ωB97X-D3(BJ) run on transition state of the gas-phase reaction Hf(CH3O)3Cp + SiH(OSiH3)3 → HfH(CH3O)3 + Si(OSiH3)3(cyclo[CHCHCHCHCH]), singlet path; second reactant: a molecular model of a hydride; surface modeled: silica (remark: another of the model's groups binds in the highest saddle, which may lie too low) finished: Mayer bond order (MBO) of the additional C–Si bond linking the reactants = 0.25, Hirshfeld charge of the first reactant fragment = 0.04 e